Simulation summary

| formula | space group | system | theory | calculated lowest direct band-gap energy E_dir [eV] |
|---|---|---|---|---|
| orthorhombic GeO4Si | No. 65 | biaxially strained by +1.6% in the (001) plane, cell otherwise fixed | GW (G0W0 from PBE) | 4.622 |
| orthorhombic O6Pb2TiZr | No. 25 | - | LDA | 2.251 |
| CaSc2Si2 | P4mm | - | HSE06 | 1.026 |
| CdHg2S3 | Cm | - | PBEsol+D3(BJ) | 0.167 |